Simulation summary

When a C atom (in C8H24N4Ta; bonded to 3 H and N; one of 8 alike) of reacted Ta(NMe2)5 (split into C8H24N4Ta (on Ni and Si) and C2H6N (on Ni and Si)) on bare (010) surface of NiSi (space group Pnma, b < a and b < c) (surface coverage 0.44 nm⁻²) is calculated with r2SCAN ΔSCF on r2SCAN+rVV10 geometries (remark: not checked against measurements; the thin slab distorts; the surface is metastable, as it has a lower form; other products may be lower), the initial-state part of the C 1s shift (relative to C bonded to 3 H and N in gaseous Ta(NMe2)5, after adding the adsorbate-free surface's work function) is 1.94 eV.

We ran HSE06+D3(BJ) on a near-interfacial O vacancy in the am-Al2O3/SnO(001) heterostructure (a-Al2O3 side, 1.5 Å from interface 2, site with 3 Al nearest neighbors) (remark: one site in one model; shallow levels aren't counted) and found that its q (E_VBM ≤ EF ≤ E_CBM, SnO) is 0.00 e.

We ran LAK on r2SCAN geometries on a Zn atom (neighbours O at 1.97, 2.04, 2.06 and 2.37 Å; H at 1.78 Å; nearest metal Zn at 2.98 Å; 1.78 Å from the defect) at an O vacancy holding two H (charge +2; as one H on metal and a hydroxyl; the missing O was bonded to 2 In and 2 Zn; nearest metals In at 1.9 Å, Zn at 2.1 Å, Zn at 2.2 Å, Ga at 3.1 Å and In at 3.2 Å) in amorphous In-Ga-Zn-O (In:Ga:Zn = 1:1:4) (remark: such values missed their lab check; a learned potential made the glass) and found that its ⁶⁷Zn NQCC (C_Q) is 8.4 MHz and its asymmetry ηQ of the quadrupole coupling tensor is 0.80.

When a Ga atom (bonded to 4 O; 3.82 Å from the defect) (the lower in shift of 2 such) at interstitial H (charge -1; as a hydroxyl; nearest metals Ga at 2.6 Å, Ga at 2.7 Å, In at 2.7 Å, In at 2.8 Å and In at 3.2 Å) in amorphous In-Ga-Zn-O (In:Ga:Zn = 3:1:1) is calculated with r²SCAN (remark: not checked against measurements; a learned potential made the glass; metals trap two of the electrons, and in HSE06 such forms are almost never as stable as charge +1; without the cell's charged background, about 0.2 eV higher per unit of positive charge; with the core hole its sign may differ), the initial-state Ga 1s core-level binding energy shift relative to the Ga average in the defect-free film is 0.03 eV and the defect-induced initial-state shift in the Ga 1s binding energy of the same atom is -0.17 eV.

When the reaction of adsorbed H2 with adsorbed F to give adsorbed HF and adsorbed H on the (100) surface of HfN terminated by both Hf and N is calculated with harmonic transition-state theory on optB88-vdW//rev-vdW-DF2 (remark: the same calculation in rev-vdW-DF2 missed its lab check on barriers; freeing the products takes more than this barrier; only an estimate, as no saddle converged; a reactant or product has no intact minimum), the log10(kf/s⁻¹) at 200 °C, per site at unit coverages is -5.8, the log10(kf/s⁻¹) at 300 °C, per site at unit coverages is -2.8 and the log10(kf/s⁻¹) at 400 °C, per site at unit coverages is -0.8.

When magnesium-doped Hf0.25Zr0.75O2 in the polar Pca2_1 phase, Mg on 6.25% of cation sites with compensating V_O on 3.12% of O sites (zero stress, single Zr23Hf7Mg2O62 SQS, single domain, axis 1 ∥ long axis, axis 3 ∥ P (fluorite reference)) is calculated with r2SCAN+rVV10 (remark: not checked against measurements), the second-order elastic constant C44 is 73 GPa, the second-order elastic constant C55 is 75 GPa and the second-order elastic constant C66 is 101 GPa.

We ran r2SCAN+rVV10 on the reaction O-Ti(OiPr)3* + H2O → O-Ti(OH)(OiPr)2* + iPrOH (co-reactant's ligand exchange; following O-H* + Ti(OiPr)4 → O-Ti(OiPr)3* + iPrOH; the grafted Ti is bonded to one O and two OH of the surface) on hydroxylated α-Al2O3(0001), with 15.3 bridging OH per nm² (1.37 nm² cell) (remark: this method missed its lab check on barriers) and found that its ΔE‡ relative to the adsorbed reactants is 1.08 eV, its saddle-point energy relative to the reactant asymptote is 0.26 eV, its backward activation energy from the adsorbed product complex is 0.65 eV and its effective barrier with desorption included (largest climb from any state to a later one along the reaction path) is 1.14 eV.

When Cl trapped at a vacancy of Si in WSi2 in I4/mmm is calculated with RPBE on rescaled r2SCAN geometries (remark: not checked against measurements), the log₁₀ cv for 50% Cl trapping at 100 °C (cv in vacancies per host atom) is -83.8, the log₁₀ cv for 50% Cl trapping at 400 °C (cv in vacancies per host atom) is -46.6 and the log₁₀ cv for 50% Cl trapping at 800 °C (cv in vacancies per host atom) is -29.3.

When dissolved Mn in RhSi in Pnma (rich limits set by the pure elements or spontaneous vacancies, ignoring other compounds) is calculated with r²SCAN (remark: not checked against measurements), the equilibrium Ea for interstitial diffusion from the ground-state site, Rh-rich is 2.97 eV and the equilibrium Ea for interstitial diffusion from the ground-state site, Si-rich is 3.78 eV.

When one Kr atom in non-crystalline InGaZnO4 (at one cell's bottleneck, in a ring of 3 Ga, 2 In, 1 Zn and 6 O atoms, centred 0.95 Å from the nearest atom of the undisturbed glass, closest contact Kr to Zn 2.45 Å) is calculated with rev-vdW-DF2 on r2SCAN+rVV10 geometries (remark: not checked against measurements; a learned potential made the glass; bonds of the glass change; one of the path's saddles is unconfirmed, so the barrier may be too low; a lower path may be missing; the energy may include a settling of the glass), the overall diffusion barrier along the optimal minimum-energy path (MEP) through the glass, referenced to the lowest-energy site is 2.69 eV.

When the band of the C-C stretch of CH3 bonded to C (2 modes per cell) at the reacting site after the step ZnEt* → Zn* + Et* (earlier: ZnEt2 dissociates at its bond to Et) on bare Ru(0001) (1.0 nm² cell) is calculated with r2SCAN+rVV10 (remark: the product may have lower forms), the mean internuclear distance r of the bonds taking part in the stretch is 1.536 angstrom and the Cartesian interatomic force constant along the bond is 15.6 eV/Å².

We ran ωB97M-V//ωB97X-D3(BJ) on the gas-phase ion-pair formation e⁻ + Ni(dmae)2 → Ni(dmae)⁻ + dmae⁺ (rearranged) + e⁻ (dmae: 2-dimethylaminoethoxo) (remark: not checked against measurements; a ground state's spin is unsure) and found that its thermochemical threshold Eth(0 K) is 8.90 eV.

When gaseous Co(C2Me2)(CO)2(NO) (name: (2-butyne)dicarbonyl(nitrosyl)cobalt) is calculated with r2SCAN-D4//ωB97X-D3(BJ) (remark: not checked against measurements; the double hybrid and the other functionals disagree), the EA_vert is 0.39 eV and the VDE of the anion is 1.58 eV.

When one H2O molecule in non-crystalline TiO2 (at one cell's bottleneck, in a ring of 7 Ti and 7 O atoms, centred 1.6 Å from the nearest atom of the undisturbed glass, closest contact H to O 1.48 Å) is calculated with PBE0-D3(BJ) on r2SCAN+rVV10 geometries (remark: not checked against measurements; a learned potential made the glass; bonds of the glass change; for the intact gas, which may also react with the glass; a lower path may be missing), the percolation barrier for permeation through the glass, measured from the free gas is 1.51 eV and the overall diffusion barrier along the optimal minimum-energy path (MEP) through the glass, referenced to the lowest-energy site is 2.12 eV.

We ran ωB97M-V/C-PCM//B3LYP-D4 on the cleavage of the In–P bond by aqueous OH⁻ in the In(OH)2(H2O)-PH2 cluster model of InP (1 further explicit water, etchant at 1 mol/L, a second alternative to the lowest path found, hydrolysis) (remark: this method missed its lab check; the metal has fewer neighbors than in many solids, so may react far more easily than its film; the metal may hold too few waters; with so few waters the barrier may be far off; ωB97M-V's barriers on metals are below measured ones) and found that its Gibbs free energy barrier at 25 °C (largest rise from the reactants or any preceding minimum) is 134.9 kJ mol⁻¹.

We ran ωB97M-V/SMD//B3LYP-D4 on Si–F bond cleavage in Si(OH)3-F by OH⁻ in aqueous solution (1 explicit waters beyond the reactants, c(etchant) = 1 mol/L, associative) (remark: this method missed its lab check; with so few waters the separated reactants lie too high, so the etchant seems too reactive) and found that its electronic energy of the entrance-channel complex relative to the separated-reactant asymptote is -99.6 kJ mol⁻¹, its electronic energy of the first transition structure (Si–O formation accompanied by H transfer) measured from the reactants at infinite separation is -54.7 kJ mol⁻¹, its electronic energy change on forming the intermediate adduct from the isolated reactants is -113.5 kJ mol⁻¹, its ΔE_elec of the Si–F bond-breaking transition state TS2 vs. separated reactants is -94.7 kJ mol⁻¹ and its electronic energy ΔE of the product complex referenced to the free reactants is -109.9 kJ mol⁻¹.

We ran r²SCAN on C on O's site next to N on O's site in monoclinic ZrO2 in P21/c (charge +2, at a 3-fold site of O, C1 symmetry, atom: the defect's N, with 1 C and 3 Zr as neighbours) and found that its Einstein frequency along the stiffest axis (all other atoms fixed) is 1197 1/cm, its ν̃_E (intermediate-stiffness axis, all other atoms fixed) is 395 1/cm and its lowest vibrational wavenumber from the single-atom partial Hessian (all other atoms frozen) is 362 1/cm.

We ran rev-vdW-DF2//r2SCAN+rVV10 on the reaction Co* + 2 Hhfac(g) → Co(hfac)2(g) + H2(g) at the added Co atom (originally bonded to 3 Co) on adatom-bearing Co(0001) (simulation cell with a 1.31 nm² cross-section parallel to the surface) (remark: not checked against measurements; another spin state is close in energy) and found that its net reaction energy per atom removed is -0.19 eV.

When a Zn atom (bonded to 4 O; 3.59 Å from the defect) at an O vacancy (charge +2; the missing O was bonded to 3 Ga; nearest metals Ga at 1.5 Å, Ga at 2.0 Å, Ga at 2.8 Å, Ga at 3.0 Å and Ga at 3.4 Å) in a-Ga-Zn-O (cation ratio Ga:Zn = 5:1) is calculated with r²SCAN (remark: such values missed their lab check; a learned potential made the glass; the sign means little, as η is near 1), the ⁶⁷Zn NQCC (C_Q) is 8.8 MHz and the asymmetry ηQ of the quadrupole coupling tensor is 0.94.

When the band of the antisymmetric C-H stretch of CH3 bonded to Si (4 modes per cell) at the reacting site before the step O-H* + SiMe3(NMe2) → O-SiMe3* + HNMe2 on α-cristobalite SiO2(101) with 2.4 OSiMe3 and 2.4 OH per nm² (1.6 nm² cell) is calculated with GGA-PBEsol (remark: not checked against measurements; one of several forms of this termination; rough, from few k-points), the infrared intensity per cell, sum of the two in-plane polarizations is 15 km/mol.

When CH3CH2I(ads) → C2H5(ads) + I(ads) on acetylacetonate-covered Rh(111) (1.9 ligands/nm²) (1.57 nm² cell, acac: acetylacetonate) is calculated with r2SCAN+rVV10//rev-vdW-DF2 (remark: the same calculation in rev-vdW-DF2 missed its lab check on clean surfaces' barriers; any barrier to entering the layer is left out; the slab's lower magnetic state isn't used), the transition-state level on the energy profile, with the gas-phase reactant as zero is -0.97 eV.

When the aqueous cleavage of the Si-N bond of Si(NHSiH3)2(NH2)-NHSiH3 (a cluster model of silicon nitride) by H2F3⁻ (3 further explicit waters, etchant at 1 mol/L, associative path) is calculated with B3LYP-D4/C-PCM (remark: this method missed its lab check; probably overstates the barrier, as another protonated group would leave first; ωB97M-V's Si-N barriers are far below those from measured etch rates), the G(top) − G(bottom) at 25 °C for the two points that set the ωB97M-V barrier is 29.0 kJ mol⁻¹.

When an Al atom (bonded to 3 N at 1.86 Å; 2.1 Å from the defect's centre; 4.0 Å into the Al0.25Ga0.75N from the interface at the Ga face (0001) of GaN) at an N vacancy (charge +1; 6.1 Å into the Al0.25Ga0.75N from the interface at the Ga face (0001) of GaN) in a stack of commensurately strained Al0.25Ga0.75N on (0001) GaN is calculated with PBEsol ΔSCF on HSE06 geometries (remark: atoms' shifts narrowly missed their lab check; one small model of the interface; the alloy is an ordered stand-in; the frozen core made Al's shifts 12% off in test molecules), the ΔBE(Al 2p) vs. the interior average of defect-free Al0.25Ga0.75N is 0.81 eV, the initial-state (IS) core-level shift ΔEIS of Al 2p, with the mean binding energy inside the defect-free Al0.25Ga0.75N taken as zero is 1.13 eV and the Al 2p final-state shift vs. the average peak position in the interior of the pristine Al0.25Ga0.75N is -0.32 eV.

We ran r2SCAN ΔSCF on r2SCAN+rVV10 geometries on a C atom (in CH3; bonded to 3 H, and to Si of the surface) of reacted AlMe3 (split into C2H6Al (on Si) and CH3 (on Si)) on bare Si(111), with adatoms and rest atoms (2×2) (coverage 0.65 per nm²) (remark: its lab check passed, but had no case like this; the real surface's full reconstruction is left out; other products may be lower) and found that its binding energy Eb of the carbon 1s level with respect to the vacuum level of the surface without adsorbates (calibrated to one measured line) is 288.56 eV.

We ran HSE06 on r2SCAN geometries on a Ga atom (with a share of the trapped electrons; neighbours O at 1.85, 1.97 and 2.00 Å; nearest metal Zn at 2.40 Å; 1.68 Å from the defect) at an O vacancy (charge 0; the missing O was bonded to 2 Ga and 1 Zn; nearest metals Zn at 1.4 Å, Ga at 1.7 Å, Ga at 3.0 Å, Ga at 3.1 Å and Ga at 3.4 Å) in amorphous Ga-Zn oxide (Ga:Zn = 1:1) (remark: such values missed their lab check; a learned potential made the glass) and found that its C_Q (e²qQ/h) of ⁷¹Ga is -31.2 MHz and its asymmetry ηQ of the quadrupole coupling tensor is 0.45.

When B1-phase ZnO with Na occupying 4.17% and B occupying 4.17% of cation sites (relaxed lattice parameters and positions (zero stress), one Zn44Na2B2O48 SQS, no configurational averaging) is calculated with r2SCAN+rVV10, the CN_eff(Zn) is 5.7, the mean bond distance of Zn to its bonded neighbours is 2.115 angstrom, the CN_eff(B) is 3.0, the mean bond distance of B to its bonded neighbours is 1.397 angstrom, the CN_eff(Na) is 6.0 and the mean bond distance of Na to its bonded neighbours is 2.257 angstrom.

We ran r²SCAN on the (111) surface plane of ClNa in No. 225 (16.2 Å slab with stepped termination, surface cell a = 7.92 Å, b = 7.92 Å, γ = 60°, one of its two surfaces, Na site at depth 1.65 Å from the outermost atom) (remark: may depend on the slab's thickness) and found that its net Bader charge is 0.88 e and its shortest sodium-chlorine distance is 2.633 angstrom.

We ran HSE06 (relaxed in HSE06) on fluorine incorporated in place of oxygen in an amorphous In-Zn-O network (In-to-Zn ratio of 1 to 5) (mean across sites) (remark: a learned potential made the glass; not checked against measurements; the sites that gave a value needn't be typical; some of the neutral vacancies are shallow in r2SCAN, and may ionise in a larger cell) and found that its Fermi level, counted upwards from the conduction band minimum, at which the ion takes two electrons and parts into a neutral O vacancy and a distant ion (charge +1) is 0.81 eV.

We ran r²SCAN on Cu solute in RuSi in No. 221 (Δμi ≤ 0 and vacancy E_f ≥ 0 as the only bounds on the rich limits, no limits from other compounds) (remark: not checked against measurements) and found that its equilibrium Ea for interstitial diffusion from the ground-state site, Ru-rich is 6.59 eV and its equilibrium Ea for interstitial diffusion from the ground-state site, Si-rich is 6.32 eV.

When an adlayer of dmap on Al-terminated Ni2Al3(10-11) (1.21 nm² cell, dmap: 1-dimethylamino-2-propoxide) is calculated with rev-vdW-DF2 (remark: not checked against measurements; lies above a mixture of thinner and denser layers in rev-vdW-DF2), the average formation energy per adsorbate at a coverage of 3.3 nm⁻², relative to gas-phase CH4, H2O, NH3 and H2 is 2.74 eV.

We ran r²SCAN on a Co interstitial in orthorhombic O3PbZr and found that its Q_Bader(Co), q = +5 is 1.36 e, its Q_Bader(Co), q = +3 is 1.29 e, its Q_Bader(Co), q = +2 is 1.00 e, its Q_Bader(Co), q = +1 is 0.69 e, its Q_Bader(Co), q = 0 is 0.42 e and its Q_Bader(Co), q = -1 is 0.08 e.

When the dissociation of adsorbed Ti(CH3CH(CH3)O)3 into adsorbed Ti(CH3CH(CH3)O)2 and adsorbed CH3CH(CH3)O on Ti5Si3(0001) with Si/Ti termination is calculated with r2SCAN+rVV10//rev-vdW-DF2 (remark: this method puts whole depositions too far uphill; run without spin, with rev-vdW-DF2's change with spin added; the program warned about an electronic state), the ΔE_rxn (species adsorbed separately) is -0.70 eV.